Simulation summary

- clean α-Al₂O₃(0001) surface, ordered monolayer of the thiol C6H6S (R-SH → RS* + H*, R = phenyl, H* on a surface anion), molecules packed at 3.41 per nm², 2 to a cell: r2SCAN+rVV10 on rev-vdW-DF2 geometries (remark: not checked against measurements) reaction energy per molecule relative to the uncoated surface and gas-phase molecules (negative = favorable) -2.05 eV